DFT results

We ran r2SCAN+rVV10 on an epitaxial W monolayer with the in-plane lattice constant of its Ru(0001) substrate (remark: the added element's arrangement is assumed) and found that its workfunction is 5.5 eV. When the reaction Si-O + HF → Si-F + H-O of one molecule with one Si-O bond in bridged organosilica glass (SiCOH) with 25% CH2 and 75% O bridges (simulated as Si32C16O48H32) (TS structure for a 1.63 Å scissile bond chosen as representative, where the attacked silicon has 4 O ligands and the leaving oxygen binds 2 Si at 144° to the bond) is calculated with r2SCAN+rVV10 (remark: the glass is a bond-switching model; the highest of 2 saddles), the atoms-in-molecules (AIM) charge on the Si undergoing attack is 3.28 e, the q_Bader(leaving O) is -1.48 e, the atoms-in-molecules (AIM) net charge of the molecule's fluorine is -0.86 e and the partial charge (Bader) on the transferred H is 0.66 e. When the coherent twin boundary on (111) in GaP in F-43m (a rotation twin, under 2% tensile biaxial strain in the plane, repeated every 34 Å) is calculated with HSE06 on r2SCAN geometries (remark: not checked against measurements), the calculated energy gap Eg of the pristine crystal (no fault) is 1.994 eV. We ran rev-vdW-DF2 on r2SCAN+rVV10 geometries on the reaction P=O + HF → P(F)-OH of one molecule with one P=O bond in B- and P-doped silica glass with B:P:Si = 3:2:14 (simulated as Si28B6P4O75) (at one typical double bond, 1.45 Å long, between O bonded to 1 P in all and the attacked P, whose O ligands lie at 1.45, 1.54, 1.57 and 1.60 Å) (remark: barely checked against measurements; the glass is a bond-switching model; other bonds change too; probably about 0.2 eV too low, to judge by coupled cluster on molecules; the highest of 2 saddles) and found that its energy of the transition state with respect to the separated reactants (free molecule and glass) is 0.42 eV and its barrier height from the molecule's lowest-energy configuration adjacent to the bond is 0.53 eV. When tetrakis(dimethylamido)zirconium adsorbed on amorphous HfO2 with 6.7 OH/nm² (in-plane cell area 1.19 nm²) is calculated with r2SCAN+rVV10 (remark: not checked against measurements; one patch of a glass that a learned potential made), the adsorption energy for molecular (undissociated) adsorption, negative if favorable is -1.05 eV. When an O atom (bonded to 1 In and 2 Ga at 1.79 to 2.23 Å) in a-InGaZnO4 obtained at a quenching rate of 3 K ps⁻¹ (quenched structure 5, no defects) is calculated with HSE06 on r2SCAN geometries (remark: such values missed their lab check; a learned potential made the glass), the ¹⁷O quadrupolar coupling constant C_Q is 5.67 MHz. When the initial uptake of bis(ethylcyclopentadienyl)ruthenium with no inhibitor on bare Ru(0001) versus 4H-SiC(0001), with one H on each top Si atom (precursor pressure of 10 Pa) is calculated with transition-state theory on optB88-vdW//r2SCAN+rVV10 (no better than guessing on published processes) (remark: r2SCAN+rVV10 missed its lab check on sticking probabilities; first steps on ideal surfaces, not a film's selectivity; this approach missed its lab check on selectivity; uptake on H-terminated SiC is rough; uptake on Ru(0001) may be too high), the log10 of the uptake rate on Ru(0001) over that on H-terminated SiC (150 °C) is 33.5, the log10 of the uptake rate on Ru(0001) over that on H-terminated SiC (250 °C) is 27.9 and the log10 of the uptake rate on Ru(0001) over that on H-terminated SiC (350 °C) is 24.1. When a Mn-on-Ga substitution (MnGa) in α-gallium oxide is calculated with DD-RSH-CAM, the shortest Mn–O bond length, q = +4 is 1.84 angstrom, the Δr(Mn) from the lattice site, q = +4 is 0.36 angstrom, the shortest Mn–O bond length, q = +3 is 1.84 angstrom, the Δr(Mn) from the lattice site, q = +3 is 0.30 angstrom, the shortest Mn–O bond length, q = +2 is 1.86 angstrom and the Δr(Mn) from the lattice site, q = +2 is 0.22 angstrom. We ran optB88-vdW//rev-vdW-DF2 on the reaction MoO* → Mo* + O* on Mo(110) precovered with 7.1 C per nm² (1.12 nm² cell) (remark: the same calculation in rev-vdW-DF2 missed its lab check on clean surfaces' barriers; the layer has a lower arrangement that the search missed; the surface itself rearranges; the layer rearranges into a higher form than its reference, and a lower one may exist; the search may have missed a lower arrangement of the layer; may include a further rebuilding of the surface; only an estimate, as no saddle converged) and found that its TS energy shift, covered minus clean surface, gas-referenced is -1.11 eV. When the reaction RuO4 → RuO3* + O* at a full inhibitor layer of hexafluoroacetylacetone (enol) (bound by Hhfac → C5HO2F6* + ½ H2; 2.7 per nm²) on bare Cu(111) (1.48 nm² cell) is calculated with optB88-vdW//r2SCAN+rVV10 (remark: not checked against measurements; the inhibitors move aside, over an unknown barrier), the reaction energy to the adsorbed products, relative to the separated reactants is -1.77 eV. When a vacant O site (VO) in α-quartz silica (charge +1, spin 1/2, about C1 symmetry, nucleus: O with 2 Si at 1.61 to 1.62 Å, 1.62 Å from the atom with the most spin, the 3rd highest in isotropic coupling's size of 3 such) is calculated with HSE06 (remark: this charge is never the stable one), the a_iso(¹⁷O) is -54.0 MHz, the ¹⁷O dipolar hyperfine coupling T (A∥ = a_iso + 2T) is -12.6 MHz, the ¹⁷O quadrupole coupling constant is -5.17 MHz, the quadrupolar asymmetry parameter ηQ is 0.36, the N↑ − N↓ in the atom's Voronoi cell is 0.076 electrons and the net s-electron spin within the atom's projector augmented-wave sphere is 0.006 electrons. When iPrOH adsorbed on Si(100)-(2×1), with one NH2 and one H on each dimer, and every NH2 on the same side of the row (undissociated, 0.85 molecules/nm²) is calculated with r2SCAN+rVV10, the deformation energy of the surface is 0.05 eV, the adsorbate strain energy (distortion/interaction analysis) is 0.02 eV, the interaction energy of the deformed adsorbate and surface is -0.72 eV and the non-local van der Waals contribution to the adsorption energy is -0.19 eV. When a Ga atom (bonded to 5 O at 1.84 to 2.16 Å) in amorphous InGaZnO_x (In/Ga/Zn molar ratio 2/2/1) (quenched structure 7, no defects) is calculated with r2SCAN (remark: such values missed their lab check; a learned potential made the glass), the ⁷¹Ga QCC (C_Q) is 13.7 MHz and the ηQ is 0.43. When a suspended (110)-oriented film, 0.49 nm in thickness, of zirconium nitride in Fm-3m (number of atomic layers N = 3) is calculated with RPBE on rescaled r2SCAN geometries, the N(EF) is 0.478 states/(eV atom). When the gas-phase ligand-exchange reaction BCl3 + BH3 → BHCl2 + BH2Cl is calculated with transition-state theory with Eckart tunneling on PW6B95-D3(BJ)//ωB97X-D3(BJ) (remark: not checked against measurements; overstated, as the saddle lies below the reactants), the base-10 logarithm of the limiting high-pressure rate constant k∞ in cm³ molecule⁻¹ s⁻¹ at 100 °C is -11.7, the base-10 logarithm of the limiting high-pressure rate constant k∞ in cm³ molecule⁻¹ s⁻¹ at 200 °C is -11.9, the base-10 logarithm of the limiting high-pressure rate constant k∞ in cm³ molecule⁻¹ s⁻¹ at 300 °C is -12.0 and the base-10 logarithm of the limiting high-pressure rate constant k∞ in cm³ molecule⁻¹ s⁻¹ at 400 °C is -12.1. When the O-H pair (O(i)–H(i)) in m-zirconia (charge state +1, at the O site coordinated by 3 Zr at 2.05–2.16 Å) is calculated with r2SCAN (remark: such values missed their lab check, which had only other elements), the Zr 3d initial-state CLS (binding-energy scale, perfect-crystal reference) of one atom at a distance of 1.7 Å from the defect centre is 0.41 eV, the Zr 3d initial-state CLS (binding-energy scale, perfect-crystal reference) of one atom at a distance of 2.2 Å from the defect centre is 0.39 eV, the Zr 3d initial-state CLS (binding-energy scale, perfect-crystal reference) of one atom at a distance of 2.5 Å from the defect centre is 0.33 eV, the Zr 3d initial-state CLS (binding-energy scale, perfect-crystal reference) of one atom at a distance of 3.5 Å from the defect centre is 0.42 eV and the Zr 3d initial-state CLS (binding-energy scale, perfect-crystal reference) of one atom at a distance of 4.1 Å from the defect centre is 0.16 eV.